DFT results

compound	symmetry	case	functional	average volume per atom [Å^3/atom]
MnPtNi6	#123	1 + 1 superlattice	PBEsol	11.2